We ran r²SCAN+U+rVV10 shifted to the HSE06 gap on CsDyVBr6 in No. 149 and found that its no(589 nm) is 1.77 and its nc(589 nm) is 1.76. We ran r²SCAN+rVV10 shifted to the HSE06 gap on LaAgSe2 in No. 166 and found that its no(589 nm) is 3.11 and its nc(589 nm) is 2.88. We ran r²SCAN+rVV10 shifted to the HSE06 gap on HgPuO2(TeO3)2 in No. 12 and found that its n (λ = 589 nm, E nearly ⊥ bc) is 2.09, its refractive index at 589 nm for light polarized along b is 2.11 and its n(589 nm) at 8° from c is 2.21. We ran r²SCAN+rVV10 shifted to the HSE06 gap on C10H8Br2CdCl2N2 in No. 14 and found that its n(589 nm) at 26° from the a axis is 1.65, its refractive index at 589 nm for light polarized along b is 1.96 and its n(589 nm) at 26° from c is 2.02. We ran r²SCAN shifted to the HSE06 gap + SOC on LiPbI3 in P21/m and found that its n(589 nm) at 6° from the a axis is 2.43, its RI at 589 nm (close to the ab-plane normal) is 2.55 and its refractive index at 589 nm for light polarized along b is 2.62. We ran r²SCAN shifted to the HSE06 gap on Na2AgHgF8 in No. 2 and found that its 589 nm refractive index along an indicatrix axis inclined at 47° to b is 1.47, its n(589 nm) at 45° from the a axis is 1.91 and its 589 nm refractive index along an indicatrix axis inclined at 43° to b is 2.00. When sodium tetrahydroxoborate in No. 19 is calculated with r²SCAN shifted to the HSE06 gap, the na(589 nm) is 1.49, the refractive index at 589 nm for light polarized along b is 1.50 and the nc(589 nm) is 1.51. When NaB(OH)4 (P-1) is measured, the refractive index is 1.439 (at 589 nm, least principal value) and the refractive index is 1.473 (at 589 nm, middle principal value). We ran r²SCAN+rVV10 shifted to the HSE06 gap on C17H19NO2S in No. 9 and found that its n(589 nm) at 30° from the a axis is 1.73, its refractive index at 589 nm for light polarized along b is 1.74 and its n(589 nm) at 55° from c is 2.12. We ran r²SCAN+rVV10 shifted to the HSE06 gap on SrHgGa2Cl8 in No. 148 and found that its no(589 nm) is 1.81 and its nc(589 nm) is 1.84. We ran r²SCAN shifted to the HSE06 gap on Ac2PtO4 in Cmce and found that its na(589 nm) is 2.20, its refractive index at 589 nm for light polarized along b is 3.70 and its nc(589 nm) is 3.70. We ran r²SCAN+rVV10 shifted to the HSE06 gap on BaVSe3 in No. 11 and found that its n(589 nm) at 45° from the a axis is 3.15, its n(589 nm) at 26° from c is 3.50 and its refractive index at 589 nm for light polarized along b is 3.65. We ran r²SCAN+rVV10 shifted to the HSE06 gap on LiAu2F8 in No. 12 and found that its n(589 nm) at 50° from the a axis is 0.71, its n(589 nm) at 36° from c is 1.22 and its refractive index at 589 nm for light polarized along b is 1.66. We ran r²SCAN+rVV10 shifted to the HSE06 gap on C11H12N4S2 in No. 2 and found that its n(589 nm) at 46° from c is 1.61, its n(589 nm) at 36° from the a axis is 2.01 and its 589 nm refractive index along an indicatrix axis inclined at 43° to b is 2.56. We ran r²SCAN+U shifted to the HSE06 gap on CsSrCrF6 in No. 74 and found that its na(589 nm) is 1.47, its refractive index at 589 nm for light polarized along b is 1.50 and its nc(589 nm) is 1.50. We ran r²SCAN shifted to the HSE06 gap on Na3SnSiO4(BO3) in No. 11 and found that its refractive index at 589 nm for light polarized along b is 1.60, its n (λ = 589 nm, E nearly ⊥ bc) is 1.61 and its n(589 nm) at 5° from c is 1.65. We ran r²SCAN+rVV10 shifted to the HSE06 gap on C4H12AlLi in No. 14 and found that its n(589 nm) at 4° from the a axis is 1.57, its refractive index at 589 nm for light polarized along b is 1.58 and its RI at 589 nm (close to the ab-plane normal) is 1.59.